compound, space group, case, functional, remark, result
"substrate-free SnO2 film (tetragonal rutile, P42/mnm) with (100) orientation and 6 layers of cations", -, "2×1 cell, with 1 NH3 taken up on each face per 30 Å² cell", r2SCAN+rVV10, not checked against measurements, mean bond length of NH3 bound to 1 cation (at the surface) 2.22 Å; mean Bader charge of NH3 bound to 1 cation (at the surface) 0.14 e; mean bond length of O bound to 2 cations (at the surface) 2.03 Å; mean Bader charge of O bound to 2 cations (at the surface) -1.24 e; mean bond length of O bound to 3 cations (at the surface) 2.09 Å; mean Bader charge of O bound to 3 cations (at the surface) -1.29 e
a free-standing (101) film of 8 cation layers cut from polar orthorhombic (Pca21) HfO2, -, "polar axis c, at +1.5% biaxial strain, bare", HSE06 on r2SCAN+rVV10 geometries, not checked against measurements; it may have no barrier to the lower form; only metastable; the k-mesh can miss a band edge, ionisation energy (polarization's positive face) 5.26 eV; ionisation energy (polarization's negative face) 7.50 eV; electron affinity (polarization's positive face) 1.64 eV; electron affinity (polarization's negative face) 3.87 eV; theoretical band gap (counting any surface states) 3.62 eV
Si dopant on the Al sublattice at the (11-20)-plane 180° domain wall in wurtzite AlN, -, "the armchair inversion boundary, charge +1, one defect per 107 Å² of wall, wall moving held flat", r2SCAN+rVV10, "not checked against measurements; uncorrected for its images' field, which can attract the wall", barrier for the wall to step through the defect (easier direction) 2.628 eV; barrier for the wall to step through the defect (harder direction) 2.628 eV; highest overall climb for the wall to pass the defect (easier direction) 2.633 eV; highest overall climb for the wall to pass the defect (harder direction) 2.633 eV
"thermal ALD of IrAl on Al/Ir-terminated IrAl(110) from Ir(C2H4)2Cp, then AlCl3, then H2", -, "doses: 10 Pa for 2 s then 100 Pa for 10 s then 100 Pa for 10 s, with 5 s purges", a mean-field microkinetic model on optB88-vdW//rev-vdW-DF2 (worse than guessing on published processes), "this model missed its lab check; the model has no sink for the precursor's carbon, so any that stays limits growth; self-limited growth, off the film's composition, with solid C favoured", net Al growth per cycle (400 °C) 0.60 atoms/nm²; net Ir growth per cycle (400 °C) 3.4 atoms/nm²
HCOOH adsorbed on amorphous SiO2 with 2.1 OSiMe3 and 2.1 OH per nm², -, "coverage 0.69 per nm², reacted: C2H5O2 (with CH3 from the surface, on Si)", RPBE-D3//r2SCAN+rVV10, "not checked against measurements; one small patch, and a learned potential made the glass; the surface is metastable, as it has a lower form; other products may be lower", reactive adsorption energy from the gas (negative if exothermic) -0.95 eV
"C–H bond cleavage in chemisorbed CH, leaving C and H adatoms on Pt(111)", -, -, rev-vdW-DF2, this method missed its lab check, activation barrier from the adsorbed reactant 1.20 eV
"amorphous WO3 slab with a surface OH density of 4.1 per nm², modeling the native oxide on tungsten", -, "reaction O-H* + Ru(EtCp)2 → O-Ru(EtCp)* + EtCpH (Ru(EtCp)2 = bis(ethylcyclopentadienyl)ruthenium) at a full inhibitor layer of acetic acid (bound by AcOH + OH* → C2H3O2* + H2O; 3.4 per nm²), 1.46 nm² cell, gas at 10 Pa", transition-state theory on rev-vdW-DF2//r2SCAN+rVV10, "not checked against measurements; from a constrained structure, not a true saddle; one patch of a glass that a learned potential made; with estimated vibrations", Arrhenius activation energy of the reaction from the adsorbed state (250 °C) 2.96 eV; log10 of the rate constant of the reaction from the adsorbed state in s⁻¹ (250 °C) -15.4; log10 of the reverse rate constant in s⁻¹ (250 °C) -0.9; log10 of the reaction probability per collision (250 °C) -27.1
the gas-phase dissociation TaMe3⁺ → TaMe2 + CH3⁺, -, -, ωB97M-V//ωB97X-D3(BJ), not checked against measurements, dissociation energy at 0 K 6.63 eV
the gas-phase dissociation As(SH)⁻ → As + SH⁻, -, -, ωB97M-V//ωB97X-D3(BJ), not checked against measurements, dissociation energy at 0 K 1.56 eV
an O vacancy near the interface of amorphous HfO2 on amorphous InGaZn4O7, -, "0.8 Å into the amorphous HfO2 from interface 2, total charge 0, reaction: the O vacancy + H2 → 2 H on its cations", r²SCAN, "one path at one site in one model; only H's modes are counted, with one too many at the saddle; not checked against measurements", zero-point correction to the forward barrier (with hydrogen) -0.120 eV; zero-point correction to the forward barrier (with deuterium) -0.085 eV; zero-point correction to the reverse barrier (with hydrogen) -0.056 eV; zero-point correction to the reverse barrier (with deuterium) -0.040 eV; zero-point correction to the reaction energy (with hydrogen) -0.064 eV; zero-point correction to the reaction energy (with deuterium) -0.045 eV
amorphous oxide with a metal composition of In:Ga:Zn = 2:1:1, -, "O atom (neighbours Ga at 1.81 Å (which has 4 O), Zn at 1.93 Å (4 O), In at 2.12 Å (6 O)), defect-free, quenched sample 4, rearranged to a lower form, 1 eV broadening, energy scale calibrated to ZnO's measured peak", LAK with a full core hole on r2SCAN geometries, such values missed their lab check; a learned potential made the glass, onset of the O K-edge absorption (where the cross-section reaches 0.25 Mb) 531.89 eV; centroid of the O K-edge absorption (over 528 to 548 eV) 538.40 eV; peak energy of the O K-edge absorption (1st of 3 peaks) 534.1 eV; peak energy of the O K-edge absorption (2nd of 3 peaks) 538.6 eV; peak energy of the O K-edge absorption (3rd of 3 peaks) 543.3 eV
amorphous Ta2O5 with 4.7 OH per nm², -, "inhibitor layer of acetic acid (bound by AcOH + OH* → C2H3O2* + H2O), 1.27 nm² cell", HSE06-D3(BJ)//r2SCAN+rVV10, r2SCAN+rVV10 missed its lab check on layers' densities and losses; one patch of a glass that a learned potential made; the slab has a lower form, saturation coverage (until sites run out or further molecules gain over 0.9 eV less than the first) 3.9 molecules per nm²
ZnInGaO4, R3m, "Fe on Ga's site, ordered model, charge +1, 4 unpaired electrons, no free-carrier scattering, 1e20 defects/cm³", HSE06 (partly with r2SCAN force constants) + T-matrix and Boltzmann transport, "the same calculation in r2SCAN missed its lab check on dopants that give free carriers; the defect's scattering is probably a little low; leaves out scattering by the defect's spin or reorientation; the change in the bonds probably reaches beyond the atoms calculated; the real, disordered material conducts heat much less well", mean phonon-defect scattering rate from the force-constant change alone (0.5 THz) 0.0037 ns⁻¹; mean phonon-defect scattering rate from the force-constant change alone (1 THz) 0.047 ns⁻¹; mean phonon-defect scattering rate from the force-constant change alone (1.5 THz) 0.20 ns⁻¹; mean phonon-defect scattering rate from the force-constant change alone (2 THz) 0.67 ns⁻¹; mean phonon-defect scattering rate from the force-constant change alone (3 THz) 23 ns⁻¹; mean phonon-defect scattering rate from the force-constant change alone (4 THz) 19 ns⁻¹
amorphous In-Ga-Zn oxide (In:Ga:Zn = 3:1:2), -, "In atom (bonded to 6 O at 2.13 to 2.27 Å), defect-free, quenched sample 2", HSE06 on r2SCAN geometries, "such values missed their lab check, which had only other elements; a learned potential made the glass", quadrupole coupling C_Q of ¹¹⁵In -149 MHz
single gas-phase pair of neutral H atoms, -, "lowest electronic state found, relative to the separate atoms", scalar-relativistic MP2, not checked against measurements, interaction energy (0.05 Å apart) 237.2 eV; interaction energy (0.07 Å apart) 155.5 eV; interaction energy (0.1 Å apart) 94.97 eV; interaction energy (0.125 Å apart) 67.25 eV; interaction energy (0.15 Å apart) 49.20 eV; interaction energy (0.2 Å apart) 27.60 eV
Ni(CO)3 surface species on a NiSi2(111) slab with silicon termination, -, -, r2SCAN+rVV10//rev-vdW-DF2, the same calculation in rev-vdW-DF2 missed its lab check, "formation energy (against Ni(s), CH4(g), H2O(g) and H2(g)) 5.91 eV"
a Si dangling bond (backed by three Si) near the interface of HfO2/SiO2 on Si(001), -, "0.6 Å into the Si from interface 1, the upper (001) face of Si against SiO2", HSE, one site in one model; this method failed its lab check, transition level above valence band of Si (0/-1) 0.82 eV; transition level below conduction band of Si (0/-1) 0.31 eV; transition level above valence band of amorphous SiO2 (0/-1) 4.77 eV; transition level below conduction band of amorphous SiO2 (0/-1) 2.70 eV; transition level above valence band of amorphous HfO2 (0/-1) 4.01 eV; transition level below conduction band of amorphous HfO2 (0/-1) 1.54 eV
Al(C2H5)I2 adsorbed on Al-terminated Al3Ti(110), -, -, rev-vdW-DF2, -, shortest bond from adsorbate Al to surface Ti 2.75 Å; shortest bond from adsorbate Al to surface Al 2.95 Å; shortest bond from adsorbate I to surface Al 2.71 Å; Al-C bond length within the adsorbate 2.00 Å; C-C bond length within the adsorbate 1.53 Å; longest Al-I bond length within the adsorbate 3.00 Å
Cl substituting for Ir at the metastable form of the coincidence interface of IrAl(110) with O-terminated α-quartz SiO2(0001), -, "substituting for Ir 0.3 Å from the interface plane, towards the SiO2, one solute atom per 1.27 nm², matched at 10:6 surface cells, rotated by 0°, SiO2 strained by 1.4% and -0.6%", r²SCAN, "not checked against measurements; an idealized interface, with no sites tried inside the SiO2; the partner has distorted; the clean interface may be only metastable; the host has moments that may be an artifact; the solute relaxes over 1 Å off that site", segregation energy from a substitutional site in bulk IrAl (negative if bound) -4.57 eV
"hexafluoroacetylacetone (enol) adsorbed on Si(111), with one H on each top Si atom", -, "coverage 0.87 per nm², intact", HSE06-D3//r2SCAN+rVV10, "not checked against measurements; at best metastable, as a reacted form is lower in r2SCAN+rVV10", adsorption energy (negative if bound) -0.39 eV
amorphous Al2O3 with 7.2 OH per nm², -, "full inhibitor layer of (dimethylamino)trimethylsilane (bound by SiMe3(NMe2) + H* → SiC3H9* + C2H7N), 1.11 nm² cell, 2.7 molecules per nm²", r2SCAN+rVV10, this method missed its lab check on layers' densities and losses; one patch of a glass that a learned potential made; the slab has a lower form, mean reaction energy per molecule -1.06 eV; reaction energy of putting back the most weakly held molecule -1.06 eV
homogeneous gas-phase protolytic reaction between NbF5 and N2H4 producing Nb(NH2NH)F4 and HF, -, -, PBE0-D3(BJ)//ωB97X-D3(BJ), the same calculation in ωB97M-V missed its lab check on activation energies; the saddle lies below the separated products, "activation enthalpy at 298 K (from separated reactants, singlet path) 5.6 kJ/mol"
gaseous HfCp2H2, -, name: bis(cyclopentadienyl)dihydridohafnium, ωB97X-D3(BJ), -, shortest Hf-C distance (center to ligand) 2.468 Å; longest Hf-C distance (center to ligand) 2.508 Å; Hf-H distance (center to ligand) 1.861 Å; Cp-Hf-Cp angle 135 degrees; smallest Cp-Hf-H angle 103 degrees; largest Cp-Hf-H angle 104 degrees
β-Ga2O3, -, "O-site N paired with a H interstitial defect, in its lowest form at each charge", HSE, the pair may not be bound; the supercell may bias an open shell's anisotropy; not checked against measurements, "lowest principal value of the elastic dipole (positive if it expands the crystal) (charge +3, Fermi level at the valence band top) -1.2 eV; middle principal value of the elastic dipole (positive if it expands the crystal) (charge +3, Fermi level at the valence band top) 13.6 eV; highest principal value of the elastic dipole (positive if it expands the crystal) (charge +3, Fermi level at the valence band top) 18.0 eV"